{"compound": "Y4Ir2Au", "space_group": "R-3m", "method": "r2SCAN", "CIELAB lightness L*": 75, "a* (CIELAB colour)": 2, "color parameter b*": 9, "chroma (C*_ab)": 9}
{"compound": "Ir3RuY4", "space_group": "P4/mmm", "method": "r2SCAN", "bulk modulus B_0 [GPa]": 135}
{"compound": "Ba2BiSn6", "space_group": "P-3m1", "method": "r2SCAN", "Fermi-level DOS projected onto Ba 5d orbitals (per eV per Ba atom)": 0.38, "Fermi-level DOS projected onto Sn 5s orbitals (per eV per Sn atom)": 0.076, "Fermi-level DOS projected onto Sn 5p orbitals (per eV per Sn atom)": 0.40, "Fermi-level DOS projected onto Bi 6s orbitals (per eV per Bi atom)": 0.063, "Fermi-level DOS projected onto Bi 6p orbitals (per eV per Bi atom)": 0.45}
{"compound": "Bi4LiNb3O14", "space_group": "C2/c", "method": "r2SCAN", "enthalpy of formation [eV atom⁻¹]": -2.2}
{"compound": "pyrite-type RhSe2", "space_group": "Pa-3", "method": "r2SCAN", "g(E_F) [per eV per atom]": 0.74}
{"compound": "BO6Sc3", "space_group": "Cmc21", "method": "r2SCAN", "average electron effective mass [mₑ]": 2.70}
{"compound": "SrZrPt2Zn2", "space_group": "P-3m1", "method": "r2SCAN", "zirconium 4d occupation number per atom": 3.2, "occupied Zr 4d band centre relative to E_F [eV]": -2.79, "platinum 5d occupation number per atom": 9.2, "occupied Pt 5d band centre relative to E_F [eV]": -3.40, "zinc 3d occupation number per atom": 10, "occupied Zn 3d band centre relative to E_F [eV]": -7.39}
{"compound": "CaK2S4U", "space_group": "P2/m", "method": "HSE06", "calculated band gap [eV]": 2.4}
{"compound": "AsSn3Te4Y8", "space_group": "R-3m", "method": "r2SCAN+rVV10", "average interband dielectric loss factor ε″ over the 800–2500 nm band": 8.6}
{"compound": "As4PdSr3", "space_group": "Immm", "method": "r2SCAN+rVV10", "remark": "metallic, and in good metals electrons carry most of the heat", "B/G": 2.05, "longitudinal sound velocity [km/s]": 4.21, "S-wave velocity V_S [km/s]": 2.29, "v_m [km/s]": 2.55, "Debye temperature T_D [K]": 253, "minimum lattice thermal conductivity [W/(m K)]": 0.54}
{"compound": "CoSi3Y", "space_group": "I4mm", "method": "r2SCAN", "elastic stiffness C11 [GPa]": 225, "elastic stiffness C12 [GPa]": 73.2, "elastic stiffness C13 [GPa]": 84.6, "elastic stiffness C33 [GPa]": 253, "elastic stiffness C44 [GPa]": 81.2, "elastic stiffness C66 [GPa]": 73.4}
{"compound": "FrP15", "space_group": "P-1", "method": "r2SCAN+rVV10", "main component V_zz of the EFG tensor at Fr [×10²¹ V/m²]": -17.6, "Fr quadrupolar asymmetry parameter η_Q": 0.91}
{"compound": "Al4PdSc5", "space_group": "P4/mmm", "method": "r2SCAN", "interband ε_2 at 0.5 eV": 25, "interband ε_2 at 0.75 eV": 29, "interband ε_2 at 1 eV": 26, "interband ε_2 at 1.25 eV": 29, "interband ε_2 at 1.5 eV": 31, "interband ε_2 at 2 eV": 25}
{"compound": "Hg3Te2IBr", "space_group": "C2/m", "method": "HSE06", "calculated minimum direct energy gap [eV]": 2.14, "calculated electronic band gap E_g with SOC included [eV]": 1.91, "calculated spin-orbit-corrected direct band-gap energy [eV]": 2.03}
{"compound": "BaBi2Se4", "space_group": "Cmcm", "method": "r2SCAN+rVV10", "bulk modulus B_0 [GPa]": 52}
{"compound": "As2PtSr", "space_group": "P2/m", "method": "r2SCAN", "interband ε_2 at 0.5 eV": 3.9, "interband ε_2 at 0.75 eV": 3.7, "interband ε_2 at 1 eV": 4.5, "interband ε_2 at 1.25 eV": 6.8, "interband ε_2 at 1.5 eV": 16, "interband ε_2 at 2 eV": 17}
{"compound": "Al4BaRu", "space_group": "Pmma", "method": "r2SCAN", "real part of the dielectric function at 633 nm": 3.6, "imaginary dielectric function ε_2(633 nm)": 14}
{"compound": "LaRh4Zn8", "space_group": "I4/mmm", "method": "r2SCAN", "optical absorption per unit volume of a small spherical particle in water between 400 and 700 nm [μm²/μm³]": 19, "optical absorption per unit volume of a small spherical particle in water between 700 and 1350 nm [μm²/μm³]": 4.9}
{"compound": "GaO6Sr2Tc", "space_group": "Fm-3m", "method": "r2SCAN", "magnetization [T]": 0.20, "spin polarisation at the Fermi level [%]": 100}
{"compound": "Rb2Ni3Se4", "space_group": "Fddd", "method": "r2SCAN", "elastic stiffness C44 [GPa]": 7.8, "elastic stiffness C55 [GPa]": 5.8, "elastic stiffness C66 [GPa]": 16.4}
{"compound": "CaGe3Ru", "space_group": "P63/mmc", "method": "r2SCAN", "enthalpy of formation [eV atom⁻¹]": -0.4}
{"compound": "I3Ni", "space_group": "C2/m", "method": "r2SCAN+U+rVV10", "magnitude of the Ni spin magnetic moment with spin-orbit coupling [μB]": 1.45, "total spin mag. moment incl. SO coupling [μB per formula unit]": 1.74}
{"compound": "AuCuInZr", "space_group": "F-43m", "method": "r2SCAN", "wavelength of the dip in R(λ) [nm]": 610, "reflectance at the dip [%]": 45}
{"compound": "HfFe6Sn6", "space_group": "P6/mmm", "method": "r2SCAN", "enthalpy of formation [eV atom⁻¹]": 0.0}
{"compound": "LiAc3Mn2O9", "space_group": "P-3m1", "method": "r2SCAN+SOC", "μ_orb of Mn (spins ∥ c) [μB]": -0.009, "Mn orbital magnetic moment (spin quantization axis along a) [μB]": -0.008}
{"compound": "AuRhS3Sn", "space_group": "Cmcm", "method": "r2SCAN", "average Bader charge of Au [e]": -0.14, "average Bader charge of Rh [e]": 0.63, "average Bader charge of Sn [e]": 1.26, "average Bader charge of S [e]": -0.58}
{"compound": "LaNiAsO", "space_group": "P4/nmm", "method": "r2SCAN", "wavelength of the dip in R(λ) [nm]": 490, "reflectance at the dip [%]": 28}
{"compound": "Fe2K2S3Se", "space_group": "P1", "method": "r2SCAN+rVV10 shifted to the HSE06 gap", "RI at 589 nm (vibration direction 13° from b)": 2.42, "principal refractive index at 589 nm (axis inclined 39° to c)": 2.60, "RI at 589 nm (vibration direction 12° from a)": 2.85}
{"compound": "CoCrS3", "space_group": "P21/m", "method": "r2SCAN", "B/G": 1.61, "longitudinal sound velocity [km/s]": 5.82, "S-wave velocity V_S [km/s]": 3.39, "v_m [km/s]": 3.76, "Debye temperature T_D [K]": 441, "minimum lattice thermal conductivity [W/(m K)]": 1.1}
{"compound": "Al2Ga", "space_group": "Fddd", "method": "r2SCAN", "g(E_F) [per eV per atom]": 0.35}
{"compound": "GaMnSe3", "space_group": "Pnma", "method": "r2SCAN", "g(E_F) [per eV per atom]": 0.25}
{"compound": "GaPd2Sr2", "space_group": "Immm", "method": "r2SCAN", "enthalpy of formation [eV atom⁻¹]": -0.7}